DFT results

| formula | symmetry | case | theory | ΔE vs. the undeformed cell [meV per atom] | uniaxial tensile stress (negative in compression) [GPa] |
|---|---|---|---|---|---|
| WMoO4 | P-6m2 | +1% uniaxial strain along [1-100] | PET-MAD-S 1.6+D3(BJ) (machine-learned potential) | 1.764 | 4.592 |